Computed values

We ran HSE06 hybrid DFT on an As–Ge defect pair ($\mathrm{As_{N}}$–$\mathrm{Ge_{Ga}}$) in alpha-gallium mononitride and found that its binding energy (positive if they attract) (Fermi level at the valence band's top) is -0.26 eV, its binding energy (positive if they attract) (Fermi level at mid-gap) is 0.15 eV, its binding energy (positive if they attract) (Fermi level at the conduction band's bottom) is 0.15 eV and its binding energy (positive if they attract) (between neutral defects) is 0.15 eV.